r²SCAN predicts that orthorhombic Y2Fe3 (space group #64) has a field gradient Vzz (Y) of 5.06 ×10²¹ V/m² and a field gradient's asymmetry (Y) of 0.58.

r²SCAN gives monoclinic Mg2TaPd8 (space group #12) a unscreened plasma energy of free electrons of 3.19 eV, a least unscreened plasma energy over polarisations of 2.69 eV, a sunlight absorbed by an opaque piece of 38 %, a daylight through a 10 nm film of 15 %, a width of hyperbolic range of 0.00 eV and a mean interband ε2 from 800 to 2500 nm of 41.

r²SCAN gives triclinic RaSrBiCmO6 (space group #2) a field gradient Vzz (Ra) of 7.82 ×10²¹ V/m², a field gradient's asymmetry (Ra) of 0.52, a field gradient Vzz (Sr) of -7.76 ×10²¹ V/m², a field gradient's asymmetry (Sr) of 0.38, a quadrupole coupling size (Sr) of 57.3 MHz and a highest NQR line (Sr) of 9.43 MHz.

r²SCAN predicts that orthorhombic CaCuPu2O8 (space group #65) has a sizes of spin moments (with spin-orbit coupling, Cu) of 0.69 μB, a sizes of spin moments (with spin-orbit coupling, Pu) of 1.74 μB and a net spin moment (with spin-orbit coupling) of 2.76 μB per formula unit.